Ca<sub>6</sub>Pb<sub>2</sub>NH (Fm-3m, No. 225); DFT (r2SCAN); occupation n_1s per H atom 1.7; barycentre of the filled part of the H 1s band referenced to the valence band edge E<sub>v</sub> -5.08 eV
Rb<sub>2</sub>NiWS<sub>4</sub> (Fddd, No. 70); r²SCAN+rVV10; hole eff. mass (c direction) 1.6 m_0; effective hole mass parallel to a 2.3 m_0; hole effective mass along b 3.7 m_0
Sc3MgN (Pm); DFT (r2SCAN); E<sub>form</sub> -0.8 eV atom⁻¹
SrAuGe<sub>2</sub> (Cmcm, No. 63); DFT (r2SCAN); Fermi-level density of states g(E<sub>F</sub>) in the presence of SOC 0.36 per eV per atom
α-diniobium carbide (Pnma, No. 62); DFT (r2SCAN); interband ε<sub>2</sub> at 3 eV 17; interband ε<sub>2</sub> at 5 eV 12
Ca6AuIn3 (P21/m); DFT (r2SCAN); D(E<sub>F</sub>) 0.35 per eV per atom
Pd<sub>5</sub>CuAu<sub>2</sub> (I4/mmm, No. 139); DFT (r2SCAN) (remark: metallic, and in good metals electrons carry most of the heat); electron thermal conductivity k<sub>e</sub> at 300 K (WF law) 130 W m⁻¹ K⁻¹; B/G ratio 3.38; longitudinal wave speed c<sub>L</sub> 4.26 km s⁻¹; shear wave velocity 1.96 km s⁻¹; average speed of sound 2.21 km s⁻¹; Debye temperature T<sub>D</sub> 266 K; amorphous limit of the lattice thermal conductivity 0.74 W m⁻¹ K⁻¹
KTl<sub>2</sub>Np<sub>3</sub>O<sub>12</sub> (R-3m, No. 166); r²SCAN + spin-orbit coupling; SOC-induced valence-band spin splitting 0.00 meV; spin-splitting parameter α of the valence band 0.00 eV Å; conduction band spin-splitting energy 0.00 meV; spin-splitting coefficient α<sub>CB</sub> 0.00 eV Å